{"formula": "adsorbate layer of CH₃O on Ni₂Al₃(101̄1) with Al termination", "case": "supercell area of 1.21 nm²", "xc": "r2SCAN+rVV10//rev-vdW-DF2", "remark": "not checked against measurements; the surface itself rearranges; at best metastable in rev-vdW-DF2; the program warned about an electronic state; may be far too high, as forms that rebuild the surface were set aside", "adsorbate formation energy, averaged over all adsorbates at 12.4/nm², with respect to CH₄(g), H₂O(g) and H₂(g) [eV]": 0.17}
{"formula": "iridium (100) substrate carrying an adsorbed layer of atomic nitrogen", "case": "supercell area of 1.19 nm²", "xc": "optB88-vdW//rev-vdW-DF2", "remark": "the surface itself rearranges", "mean reaction energy per adsorbate for forming the adlayer from N₂(g), at 8.4 nm⁻² [eV]": 0.01, "mean reaction energy per adsorbate for forming the adlayer from N₂(g), at 10.1 nm⁻² [eV]": 0.14, "mean reaction energy per adsorbate for forming the adlayer from N₂(g), at 11.8 nm⁻² [eV]": 0.27, "mean reaction energy per adsorbate for forming the adlayer from N₂(g), at 13.4 nm⁻² [eV]": 0.36}